DFT results

* Hf4Ta3Mo4Os in Amm2, #38: r2SCAN volumetric mass density 13.73 g/cc, energy relative to the most stable decomposition products 19 meV/atom, energy of cohesion 6.90 eV/atom, Fermi-level density of states 0.45 per eV per atom
* LiHg2InTe4 in I-4, #82, temperature: 600, bands: hse06, carriers: holes, doping: 19: strained cells' levels (r2SCAN, without spin-orbit coupling) valence-band deformation potential 1.3 eV